Calculations on ZrMnGaC in P-6m2 with r2SCAN yield an electronic density of states near the Fermi level (within about 0.2 eV) of 0.550 states/eV per atom, a spin polarisation near the Fermi level of -27.80 % and a highest spin magnetic moment among all atomic sites of 2.069 μB.

With BLYP, we obtain for InGa4P2N2Sb in Cm (at 7.5 GPa) an electronic density of states near the Fermi level (within about 0.2 eV) of 0.106 states/eV per atom.